First-principles data

compound & symmetry & theory & remark & result \\
\hline
LuBi$_3$O$_6$ (lutetium bismuth oxide) & Pc & r2SCAN & - & E$_{compound}$ − E$_{competing}$ phases 50 meV per atom \\
Ti$_2$Nb$_2$W$_3$Si$_4$N$_{13}$ & P3m1 & r2SCAN & with spin-orbit coupling & E$_{compound}$ − E$_{competing}$ phases 51 meV per atom \\
Pt-Cu-Sn compound Pt$_2$CuSn$_2$ & P$\bar{3}$m1 & r2SCAN+rVV10 & with spin-orbit coupling & E$_{compound}$ − E$_{competing}$ phases 111 meV per atom \\
BaThIr$_4$Ge$_4$ (barium thorium iridium germanide) & P4/mmm & r2SCAN & - & E$_{compound}$ − E$_{competing}$ phases 72 meV per atom; density of states at the Fermi energy 0.47 per eV per atom \\
V$_{11}$ReSi$_4$ (vanadium rhenium silicide) & I$\bar{4}$2m & r2SCAN & - & E$_{compound}$ − E$_{competing}$ phases 2 meV per atom; density of states at the Fermi energy 1.17 per eV per atom \\
Ca8Cr3IrV4O24 & P-1 & r2SCAN+U & - & E$_{compound}$ − E$_{competing}$ phases 51 meV per atom \\
LuCdF$_5$ (lutetium cadmium fluoride) & P2$_1$/c & PBE0 & - & E$_{compound}$ − E$_{competing}$ phases 13 meV per atom \\
Hf$_2$Rh$_5$PtB (hafnium rhodium platinum boride) & I4mm & r2SCAN & - & E$_{compound}$ − E$_{competing}$ phases 0 meV per atom; density of states at the Fermi energy 0.67 per eV per atom \\
ordered Hg$_{0.25}$Cd$_{0.75}$Se$_2$ & R$\bar{3}$ & r2SCAN+rVV10 & with spin-orbit coupling & E$_{compound}$ − E$_{competing}$ phases 42 meV per atom \\
Be3PdTe4 & P-4m2 & r2SCAN+rVV10 & - & E$_{compound}$ − E$_{competing}$ phases 47 meV per atom \\
Ru$_4$Os$_5$Ga$_3$Al$_3$Si$_9$ & P$\bar{1}$ & PBEsol & - & E$_{compound}$ − E$_{competing}$ phases 4 meV per atom \\
Cs$_5$SnAs$_2$P & P2$_1$/c & r2SCAN+rVV10 & - & E$_{compound}$ − E$_{competing}$ phases 7 meV per atom \\
Ag$_3$Au$_3$Ge$_{10}$P$_{12}$ & R3m & r2SCAN+rVV10 & - & E$_{compound}$ − E$_{competing}$ phases 24 meV per atom \\
Ga$_4$O$_3$(AsO$_4$)$_2$ & P1 & r2SCAN+D4 & - & E$_{compound}$ − E$_{competing}$ phases 69 meV per atom \\
ScHf$_2$Ir$_2$PtSnBiTe & Imm2 & r2SCAN & - & E$_{compound}$ − E$_{competing}$ phases 52 meV per atom \\
LiNbO3-type MgTiO3 & R3c & r2SCAN+U & - & E$_{compound}$ − E$_{competing}$ phases 22 meV per atom \\
Ti2Nb2In & P4/nmm & r2SCAN & - & E$_{compound}$ − E$_{competing}$ phases 23 meV per atom; density of states at the Fermi energy 1.04 per eV per atom \\
AgGeTe$_3$ & R3m & r2SCAN+D4 & - & E$_{compound}$ − E$_{competing}$ phases 80 meV per atom; density of states at the Fermi energy 0.53 per eV per atom \\
(NH$_4$)$_2$K$_{10}$LiZn$_6$RhF$_{28}$ & P1 & r2SCAN+rVV10 & - & E$_{compound}$ − E$_{competing}$ phases 33 meV per atom; cohesive energy 3.86 eV atom⁻¹ \\
Ta$_3$W$_2$B$_{12}$ (tantalum tungsten boride) & P6/mmm & r2SCAN & with spin-orbit coupling & E$_{compound}$ − E$_{competing}$ phases 52 meV per atom \\
SbPo$_2$Te$_2$ & R$\bar{3}$m & rev-vdW-DF2 & - & E$_{compound}$ − E$_{competing}$ phases 40 meV per atom \\
BiScS$_3$ (bismuth scandium sulfide) & P2$_1$/m & r2SCAN+rVV10 & with spin-orbit coupling & E$_{compound}$ − E$_{competing}$ phases 53 meV per atom \\
YBiHf$_2$O$_7$ (yttrium bismuth hafnium oxide) & Cc & r2SCAN & with spin-orbit coupling & E$_{compound}$ − E$_{competing}$ phases 32 meV per atom \\
HgIn2Se2 & P-6m2 & r2SCAN & with spin-orbit coupling & E$_{compound}$ − E$_{competing}$ phases 54 meV per atom \\
HfSn$_2$S$_4$ (hafnium tin sulfide) & Pnma & r2SCAN+rVV10 & - & E$_{compound}$ − E$_{competing}$ phases 59 meV per atom; cohesive energy 4.73 eV atom⁻¹ \\
CsHgAlTe$_3$ (cesium mercury aluminum telluride) & P2$_1$/c & r2SCAN & with spin-orbit coupling & E$_{compound}$ − E$_{competing}$ phases 41 meV per atom \\
CuNi$_4$O$_5$ (copper nickel oxide) & P$\bar{1}$ & r2SCAN+U & - & E$_{compound}$ − E$_{competing}$ phases 33 meV per atom \\